ordered Ba0.5Ca0.5InAlTe4 in P422 (biaxial ε∥ = -3%, (001) plane) was studied in OFR2, where its strain energy per atom equals 12.05 meV atom⁻¹ and its average in-plane stress (tensile positive) equals -1.834 GPa.

Within DFT (PBEsol), Mg3ZnO4 in P4/mmm (-4.5% uniaxial strain along [100], other dimensions held) is found to have a strain energy per atom of 22.26 meV atom⁻¹ and a tension-positive uniaxial stress of -16.81 GPa.

antiperovskite Ca3SnO in Pm-3m (+0.75% biaxial strain in the (110) plane) was studied in r2SCAN meta-GGA, where its strain energy per atom equals 1.143 meV atom⁻¹ and its average in-plane stress (tensile positive) equals 1.075 GPa.

Within LDA+U, O4 Si1 Zn2 in I-42m (+1% [001] uniaxial strain, lateral dimensions fixed) is found to have a strain energy per atom of 0.302 meV atom⁻¹ and a tension-positive uniaxial stress of 1.509 GPa.

Within DFT (PBEsol), ordered La3CuSi0.5Ge0.5Se7 in P3 (uniaxial [1-100] strain of -3.6%) is found to have a strain energy per atom of 8.098 meV atom⁻¹ and a tension-positive uniaxial stress of -2.929 GPa.

Within r2SCAN meta-GGA, ordered In0.2Al0.8Sb0.2As0.8 in Imm2 (biaxial ε∥ = +0.5%, (001) plane) is found to have a strain energy per atom of 0.403 meV atom⁻¹ and an average in-plane stress (tensile positive) of 0.509 GPa.

Within SCAN+rVV10, ordered Mg0.4Cd0.4Hg0.2Se0.2Te0.8 in Cm (biaxial ε∥ = -1%, (010) plane) is found to have a strain energy per atom of 1.706 meV atom⁻¹ and an average in-plane stress (tensile positive) of -0.752 GPa.

Cs2 Ge1 P2 in Ibam (biaxial ε∥ = -2.4%, (100) plane) was studied in r2SCAN meta-GGA, where its strain energy per atom equals 7.175 meV atom⁻¹ and its average in-plane stress (tensile positive) equals -1.409 GPa.

ordered Ba1.5Sr0.5Ag2Se3 in Cm (biaxial ε∥ = -0.5%, (100) plane) was studied in PET-OMat-S (machine-learned potential), where its strain energy per atom equals 0.318 meV atom⁻¹ and its average in-plane stress (tensile positive) equals -0.365 GPa.

Within GFN1-xTB (tight binding), wurtzite SiC (under +1.5% shear between [1-100] and [0001]) is found to have a strain energy per atom of 0.852 meV atom⁻¹ and a shear component of the stress tensor of 1.606 GPa.

Ba3 La1 O4 in C2/m (biaxial ε∥ = -1.5%, (001) plane) was studied in SevenNet-0 (machine-learned potential), where its strain energy per atom equals 3.060 meV atom⁻¹ and its average in-plane stress (tensile positive) equals -1.602 GPa.

Al4PAsSb2 in R3m (+1.2% shear strain between [1-100] and [11-20]) was studied in r2SCAN+rVV10, where its strain energy per atom equals 0.470 meV atom⁻¹ and its shear component of the stress tensor equals 0.497 GPa.

K1 O3 Ta1 in Pm-3m (uniaxial [110] strain of +0.5%) was studied in r2SCAN meta-GGA, where its strain energy per atom equals 0.247 meV atom⁻¹ and its tension-positive uniaxial stress equals 1.511 GPa.

Within PET-OMat-S (machine-learned potential), F3 Mo1 Na3 O3 in R3 (ε_biax = -4.5% in the (0001) plane, all other strains zero) is found to have a strain energy per atom of 22.41 meV atom⁻¹ and an average in-plane stress (tensile positive) of -6.411 GPa.

Bi4Se3O4 in Amm2 (-3.6% biaxial strain in the (010) plane) was studied in DFT (PBEsol), where its strain energy per atom equals 19.95 meV atom⁻¹ and its average in-plane stress (tensile positive) equals -4.745 GPa.

D022 VNi3 in I4/mmm (biaxial ε∥ = -1.5%, (001) plane) was studied in MEAM (force field), where its strain energy per atom equals 6.651 meV atom⁻¹ and its average in-plane stress (tensile positive) equals -6.243 GPa.

Within SevenNet-l3i5 (machine-learned potential), Pd3 Pt2 in I4/mmm (biaxial ε∥ = +0.5%, (110) plane) is found to have a strain energy per atom of 0.357 meV atom⁻¹ and an average in-plane stress (tensile positive) of 0.723 GPa.

Within r2SCAN meta-GGA, chalcopyrite AgAlSe2 in I-42d (+2% uniaxial strain along [001]) is found to have a strain energy per atom of 0.890 meV atom⁻¹ and a tension-positive uniaxial stress of 0.596 GPa.

Co1 Ir1 Mg1 Zr1 in F-43m (ε_biax = +3% in the (110) plane, all other strains zero) was studied in MACE-MPA-0 (machine-learned potential), where its strain energy per atom equals 26.25 meV atom⁻¹ and its average in-plane stress (tensile positive) equals 8.098 GPa.

Within PBEsol+U, ordered Cd0.25Zn0.75Te in P-4m2 (biaxial ε∥ = +1.6%, (001) plane) is found to have a strain energy per atom of 2.414 meV atom⁻¹ and an average in-plane stress (tensile positive) of 0.877 GPa.

Within r2SCAN+D4, ordered Cd0.4Zn0.6S0.4Te0.6 in R3m (biaxial ε∥ = +2.4%, (0001) plane) is found to have a strain energy per atom of 9.191 meV atom⁻¹ and an average in-plane stress (tensile positive) of 2.208 GPa.

O2 Se1 Y2 in P-3m1 (uniaxial [11-20] strain of -2%) was studied in r2SCAN meta-GGA, where its strain energy per atom equals 3.550 meV atom⁻¹ and its tension-positive uniaxial stress equals -3.218 GPa.

Within DFT (PBEsol), Cd3 Pb1 Se3 Te1 in Pmm2 (biaxial ε∥ = -3%, (010) plane) is found to have a strain energy per atom of 7.811 meV atom⁻¹ and an average in-plane stress (tensile positive) of -1.228 GPa.

Pd1 Pt1 Ta2 in Cmmm (biaxial ε∥ = +1%, (001) plane) was studied in HSEsol (remark: doubtful), where its strain energy per atom equals 5.231 meV atom⁻¹.